{"compound": "LiCuIrO₄(101)", "space_group": "Imma, orthorhombic", "method": "r2SCAN", "H₂O adsorption energy (r2SCAN) [eV]": -1.32, "NH₃ adsorption energy (r2SCAN) [eV]": -1.67, "E_ads(H₂O) − E_ads(NH₃) (r2SCAN) [eV]": 0.344}
{"compound": "Hf4Ru5In", "space_group": "R-3m", "system": "slab: large", "method": "r2SCAN", "H₂O adsorption energy (r2SCAN) [eV]": -0.82, "NH₃ adsorption energy (r2SCAN) [eV]": -1.00, "E_ads(H₂O) − E_ads(NH₃) (r2SCAN) [eV]": 0.177}
{"compound": "Tm₂Cu₂Pb(201)", "space_group": "P4/mbm, tetragonal", "system": "slab: large", "method": "r2SCAN", "H₂O adsorption energy (r2SCAN) [eV]": -1.01, "NH₃ adsorption energy (r2SCAN) [eV]": -1.18, "E_ads(H₂O) − E_ads(NH₃) (r2SCAN) [eV]": 0.17}
{"compound": "BiTiRuO6", "space_group": "P312", "system": "(0001) surface, slab: large", "method": "r2SCAN", "H₂O adsorption energy (r2SCAN) [eV]": -0.73, "NH₃ adsorption energy (r2SCAN) [eV]": -0.65, "E_ads(H₂O) − E_ads(NH₃) (r2SCAN) [eV]": -0.080}
{"compound": "Cu₃Sn(101̄0)", "space_group": "P6₃/mmc, hexagonal", "method": "r2SCAN", "H₂O adsorption energy (r2SCAN) [eV]": -0.26, "NH₃ adsorption energy (r2SCAN) [eV]": -0.51, "E_ads(H₂O) − E_ads(NH₃) (r2SCAN) [eV]": 0.249}
{"compound": "TiW₃", "space_group": "Immm, orthorhombic", "method": "r2SCAN", "H₂O adsorption energy (r2SCAN) [eV]": -0.80, "NH₃ adsorption energy (r2SCAN) [eV]": -1.04, "E_ads(H₂O) − E_ads(NH₃) (r2SCAN) [eV]": 0.242}
{"compound": "La4Ni3Zn", "space_group": "Pmm2", "system": "(001) surface", "method": "r2SCAN", "H₂O adsorption energy (r2SCAN) [eV]": -0.75, "NH₃ adsorption energy (r2SCAN) [eV]": -0.67, "E_ads(H₂O) − E_ads(NH₃) (r2SCAN) [eV]": -0.080}
{"compound": "GdIrCu", "space_group": "Imma", "system": "(001) surface", "method": "r2SCAN", "H₂O adsorption energy (r2SCAN) [eV]": -1.05, "NH₃ adsorption energy (r2SCAN) [eV]": -1.05, "E_ads(H₂O) − E_ads(NH₃) (r2SCAN) [eV]": 0.002}
{"compound": "Y₄Ge₃(211)", "space_group": "I4̄3d, cubic", "method": "r2SCAN", "H₂O adsorption energy (r2SCAN) [eV]": -1.17}
{"compound": "TiSnO₄(010)", "space_group": "Cmmm, orthorhombic", "method": "r2SCAN", "H₂O adsorption energy (r2SCAN) [eV]": -1.15}
{"compound": "Li2CuGa3", "space_group": "C2/c", "system": "(10-1) surface", "method": "r2SCAN", "H₂O adsorption energy (r2SCAN) [eV]": -0.72, "NH₃ adsorption energy (r2SCAN) [eV]": -0.75, "E_ads(H₂O) − E_ads(NH₃) (r2SCAN) [eV]": 0.031}
{"compound": "LaRuGe(001)", "space_group": "P4/nmm, tetragonal", "method": "r2SCAN", "H₂O adsorption energy (r2SCAN) [eV]": -0.63, "NH₃ adsorption energy (r2SCAN) [eV]": -0.57, "E_ads(H₂O) − E_ads(NH₃) (r2SCAN) [eV]": -0.067}
{"compound": "Ni3GeS", "space_group": "Pmc21", "system": "(010) surface", "method": "r2SCAN", "H₂O adsorption energy (r2SCAN) [eV]": -0.67, "NH₃ adsorption energy (r2SCAN) [eV]": -1.07, "E_ads(H₂O) − E_ads(NH₃) (r2SCAN) [eV]": 0.394}
{"compound": "SmIr₃B₂(112̄1)", "space_group": "P6/mmm, hexagonal", "system": "slab: large", "method": "r2SCAN", "H₂O adsorption energy (r2SCAN) [eV]": -1.15, "NH₃ adsorption energy (r2SCAN) [eV]": -1.25, "E_ads(H₂O) − E_ads(NH₃) (r2SCAN) [eV]": 0.098}
{"compound": "Gd₂Ni₇(0001)", "space_group": "R3̄m, rhombohedral", "method": "r2SCAN", "H₂O adsorption energy (r2SCAN) [eV]": -0.86, "NH₃ adsorption energy (r2SCAN) [eV]": -0.92, "E_ads(H₂O) − E_ads(NH₃) (r2SCAN) [eV]": 0.063}
{"compound": "ScRh3B", "space_group": "Pm-3m", "system": "(100) surface", "method": "r2SCAN", "H₂O adsorption energy (r2SCAN) [eV]": -0.84, "NH₃ adsorption energy (r2SCAN) [eV]": -1.03, "E_ads(H₂O) − E_ads(NH₃) (r2SCAN) [eV]": 0.187}
{"compound": "Ni9O10", "space_group": "P-1", "system": "(10-3) surface", "method": "r2SCAN", "H₂O adsorption energy (r2SCAN) [eV]": -0.63, "NH₃ adsorption energy (r2SCAN) [eV]": -0.88, "E_ads(H₂O) − E_ads(NH₃) (r2SCAN) [eV]": 0.259}
{"compound": "Ni₂PtB", "space_group": "Cmcm, orthorhombic", "method": "r2SCAN", "H₂O adsorption energy (r2SCAN) [eV]": -0.49, "NH₃ adsorption energy (r2SCAN) [eV]": -1.03, "E_ads(H₂O) − E_ads(NH₃) (r2SCAN) [eV]": 0.539}
{"compound": "Y₅Cu₂", "space_group": "C2/c, monoclinic", "method": "r2SCAN", "H₂O adsorption energy (r2SCAN) [eV]": -1.09, "NH₃ adsorption energy (r2SCAN) [eV]": -1.10, "E_ads(H₂O) − E_ads(NH₃) (r2SCAN) [eV]": 0.009}
{"compound": "NdRhZn(210)", "space_group": "Pnma, orthorhombic", "method": "r2SCAN", "H₂O adsorption energy (r2SCAN) [eV]": -0.77, "NH₃ adsorption energy (r2SCAN) [eV]": -0.87, "E_ads(H₂O) − E_ads(NH₃) (r2SCAN) [eV]": 0.105}
{"compound": "La₂NiO₄(100)", "space_group": "P4₂/ncm, tetragonal", "method": "r2SCAN", "H₂O adsorption energy (r2SCAN) [eV]": -0.86, "NH₃ adsorption energy (r2SCAN) [eV]": -0.75, "E_ads(H₂O) − E_ads(NH₃) (r2SCAN) [eV]": -0.118}
{"compound": "Heusler Ni₂MnGe(110)", "space_group": "Fm3̄m, cubic", "method": "r2SCAN", "H₂O adsorption energy (r2SCAN) [eV]": -0.62, "NH₃ adsorption energy (r2SCAN) [eV]": -0.91, "E_ads(H₂O) − E_ads(NH₃) (r2SCAN) [eV]": 0.289}
{"compound": "Dy₃Co₃Cu(010)", "space_group": "Cmcm, orthorhombic", "system": "slab: large", "method": "r2SCAN", "H₂O adsorption energy (r2SCAN) [eV]": -1.16, "NH₃ adsorption energy (r2SCAN) [eV]": -1.10, "E_ads(H₂O) − E_ads(NH₃) (r2SCAN) [eV]": -0.063}
{"compound": "sodium neodymium tungstate(112)", "space_group": "I4̄, tetragonal", "method": "r2SCAN", "H₂O adsorption energy (r2SCAN) [eV]": -1.28}
{"compound": "Ag₈Zn₂In", "space_group": "C2/m, monoclinic", "method": "r2SCAN", "H₂O adsorption energy (r2SCAN) [eV]": -0.27, "NH₃ adsorption energy (r2SCAN) [eV]": -0.50, "E_ads(H₂O) − E_ads(NH₃) (r2SCAN) [eV]": 0.236}
{"compound": "L12 Cu₃Au(111)", "space_group": "Pm3̄m, cubic", "method": "r2SCAN", "H₂O adsorption energy (r2SCAN) [eV]": -0.36, "NH₃ adsorption energy (r2SCAN) [eV]": -0.69, "E_ads(H₂O) − E_ads(NH₃) (r2SCAN) [eV]": 0.33}
{"compound": "PmCu3", "space_group": "P63/mmc", "system": "(0001) surface, slab: large", "method": "r2SCAN", "H₂O adsorption energy (r2SCAN) [eV]": -0.90, "NH₃ adsorption energy (r2SCAN) [eV]": -0.95, "E_ads(H₂O) − E_ads(NH₃) (r2SCAN) [eV]": 0.052}
{"compound": "MnNi15Zn4", "space_group": "P4/mmm", "system": "(115) surface", "method": "r2SCAN", "H₂O adsorption energy (r2SCAN) [eV]": -0.55, "NH₃ adsorption energy (r2SCAN) [eV]": -0.83, "E_ads(H₂O) − E_ads(NH₃) (r2SCAN) [eV]": 0.28}
{"compound": "KRuP(001)", "space_group": "P4/nmm, tetragonal", "method": "r2SCAN", "H₂O adsorption energy (r2SCAN) [eV]": -0.62, "NH₃ adsorption energy (r2SCAN) [eV]": -0.34, "E_ads(H₂O) − E_ads(NH₃) (r2SCAN) [eV]": -0.288}
{"compound": "breithauptite (nickel antimonide)", "space_group": "P6₃/mmc, hexagonal", "method": "r2SCAN", "H₂O adsorption energy (r2SCAN) [eV]": -0.30, "NH₃ adsorption energy (r2SCAN) [eV]": -0.74, "E_ads(H₂O) − E_ads(NH₃) (r2SCAN) [eV]": 0.442}
{"compound": "Sm₂RuIr₃", "space_group": "P6₃/mmc, hexagonal", "method": "r2SCAN", "H₂O adsorption energy (r2SCAN) [eV]": -0.99, "NH₃ adsorption energy (r2SCAN) [eV]": -0.98, "E_ads(H₂O) − E_ads(NH₃) (r2SCAN) [eV]": -0.012}
{"compound": "InIrO4", "space_group": "P21/c", "system": "(11-1) surface", "method": "r2SCAN", "H₂O adsorption energy (r2SCAN) [eV]": -0.93}